Formula, Symmetry, Case, Theory, Result
TiV3O7, No. 1, statistically disordered mixed crystal, r2SCAN+U, mean first-shell distance R for Ti–O pairs 1.98 Å; mean first-shell distance R for V–O pairs 2.00 Å
GeSb2Te4, No. 160, -, r2SCAN+rVV10, closest Ge–Te contact distance 2.82 Å; closest Sb–Te contact distance 2.99 Å